lutetium nickel borocarbide (LuNi2B2C) in I4/mmm, +3.6% biaxial strain in the (110) plane, other dimensions held
functional: GGA-PBEsol
electronic density of states near the Fermi level (within about 0.2 eV): 0.504 states/eV per atom
E_strained − E_unstrained: 37.89 meV atom⁻¹
avg. in-plane stress (+ = tension): 15.35 GPa

Sn2GeSi5 in Cmm2
functional: PET-OMat-S (machine-learned potential)
bulk modulus B: 66 GPa

alpha-quartz SiO2 in P3221, +3% uniaxial strain along [1-100], other dimensions held
functional: rigid-ion Morse (force field)
E_strained − E_unstrained: 3.107 meV atom⁻¹
uniaxial normal stress (compression negative): 2.654 GPa

Ru2MoTi in P4/mmm
functional: MACE-MPA-0 (machine-learned potential)
second-order elastic constant C44: 107.8 GPa
isotropic Poisson ratio (VRH): 0.322
isotropic aggregate VP: 6.365 km s⁻¹
speed of sound (shear waves, polycrystal): 3.259 km s⁻¹
Debye temperature from elastic constants: 445.5 K